Computed values

[RPA, on RPBE's structures] (001)-oriented TiTaCu surface [P4/nmm], sites: 1: adsorption energy of H in the RPA = -0.63 eV